Computed values

| formula | system | functional | remark | activation energy relative to the separately adsorbed reactants [eV] |
|---|---|---|---|---|
| hydrogen abstraction from NH<sub>3</sub>* by hfac* yielding NH<sub>2</sub>* and Hhfac* on the (100) face of iridium | Hhfac: hexafluoroacetylacetone (enol), hfac: hexafluoroacetylacetonate | RPBE//rev-vdW-DF2 | a lower minimum lies just before the saddle | 1.01 |